With RPA@r²SCAN, we obtain for O3 Si1 Zn1 [Amm2] a formation energy of -2.44 eV/atom. Measurements on O3 Si1 Zn1 (phase not stated) find a formation enthalpy of -294.6 kcal/mol (298 K).
With HSE06 hybrid DFT, we obtain for face-centered cubic Pt (uniaxially strained by +3% along [111]) a density of states within about 0.2 eV of the Fermi level of 1.281 states/eV per atom and a mean Fermi velocity of 5.453 10⁵ m/s.
Calculations on Cu6 Ga1 Ge1 [P-6m2] with DFT-LDA yield a volume of 11.8 Å³/atom.
With vdW-DF-C09, we obtain for NaInSeTe [R3m] a hole mass (harmonic mean over directions) of 0.502 m_e.
Calculations on S5 Se3 Zr4 [Cm] with rVV10 yield an electron effective mass of 0.58 m_e.
Calculations on Ca1 Cl3 In1 [Cmcm] with optB88-vdW yield a formation energy of -2.08 eV/atom.
With DFT (PBEsol), we obtain for Li1 N1 Sr1 [P42/mmc] (remark: without LO-TO splitting) a highest zone-center phonon of 626 cm-1.
Calculations on O5 Ta2 [C2/m] with rSCAN (remark: doubtful: it includes the strain energy of another functional's geometry) yield a formation energy of -2.94 eV/atom. As measured, O5 Ta2 (β, orthorhombic) has a formation enthalpy of -2047.3 kJ/mol.
With HISS, we obtain for Cs2 Hg1 I1 [Cmcm] a calculated band gap of 0.00 eV.
Calculations on Ca1 Sn1 Te2 [R-3m] with PET-OMat-S (machine-learned potential) yield a lowest optical phonon at the zone centre (negative if imaginary) of 59.88 cm⁻¹.
With vdW-DF3-opt2, we obtain for Nb1 Ti1 V1 W1 [F-43m] (-0.75% isotropic strain within the (001) plane) a lowest optical phonon at the zone centre (negative if imaginary) of 161.7 cm⁻¹.
With PET-OMAD-S (machine-learned potential), we obtain for Al1 C1 Ta1 Ti1 [P-3m1] an energy relative to the P63mc structure of 32.92 meV/atom.